Simulation summary

r2SCAN gives Gd1 O3 Ti1 in Pnma, #62 a volume per atom of 11.7 Å3/atom.

r2SCAN predicts that Ba2 O6 Te1 Zn1 in Fm-3m, #225 has a volume per atom of 13.5 Å3/atom.

r2SCAN gives Au1 La1 Te2 in P3m1, #156 (without spin polarization) a volume per atom of 33.2 Å3/atom.

r2SCAN gives P3 S1 Th4 in R-3m, #166 a volume per atom of 24.8 Å3/atom.